Simulation summary

When VP2O7 in P21, #4 is calculated with r2SCAN+U and HSE06 (remark: signs depend on the cell's orientation), the piezoelectric strain tensor component d14 is 0.6 pC/N, the piezoelectric strain tensor component d16 is 1.3 pC/N, the piezoelectric strain tensor component d21 is -2.3 pC/N, the piezoelectric strain tensor component d22 is 3.6 pC/N, the piezoelectric strain tensor component d23 is -5.8 pC/N and the piezoelectric strain tensor component d25 is -3.3 pC/N.

We ran r2SCAN+rVV10 and r2SCAN on Sr2B2S5 in P1, #1 and found that its maximum thickness-shear electromechanical coupling coefficient k² is 3.2 %, its maximum e31,f of a clamped film is 0.23 C m⁻² and its maximum energy harvesting figure of merit is 0.78 GPa.